{"formula": "RbCuAu2Te2", "sg": "Cmme", "xc": "HSE", "calculated least direct gap [eV]": 1.59}
{"formula": "zirconium tetraiodide", "sg": "C2/c", "xc": "r2SCAN+rVV10", "volume [Å³ per atom]": 40.7}